{"compound": "Ba12Pd6Sn", "space_group": "Im-3", "method": "DFT (r2SCAN)", "net magnetic moment μ [μ_B/atom]": 0.00}
{"compound": "Ca6Ga2Ge", "space_group": "Immm", "method": "DFT (r2SCAN)", "net magnetic moment μ [μ_B/atom]": 0.00}
{"compound": "Li4Pu3S8", "space_group": "R-3m", "method": "DFT (r2SCAN)", "net magnetic moment μ [μ_B/atom]": 0.80}
{"compound": "Cs3AgCu2Cl8", "space_group": "C2/m", "method": "r2SCAN+rVV10", "net magnetic moment μ [μ_B/atom]": 0.00}
{"compound": "Ba2S", "space_group": "P4/nmm", "method": "r2SCAN+rVV10", "net magnetic moment μ [μ_B/atom]": 0.00}
{"compound": "NaBr2Cl6", "space_group": "C2/c", "method": "r2SCAN+rVV10", "net magnetic moment μ [μ_B/atom]": 0.00}
{"compound": "hcp dysprosium", "space_group": "P63/mmc", "method": "B3LYP", "remark": "4f moments left out", "net magnetic moment μ [μ_B/atom]": 0.60, "measured": "saturation moment per atom = 10.2 μB (0 K)"}
{"compound": "Sr3CoTaO7", "space_group": "Aea2", "method": "r2SCAN+U", "net magnetic moment μ [μ_B/atom]": 0.00}